Simulation summary

## CoNi$_2$Pt in P4/mmm, tetragonal
r2SCAN results
PDOS(E$_F$) of cobalt 3d orbitals per eV per atom of Co: 1.18
PDOS(E$_F$) of nickel 3d orbitals per eV per atom of Ni: 0.81
PDOS(E$_F$) of platinum 5d orbitals per eV per atom of Pt: 0.41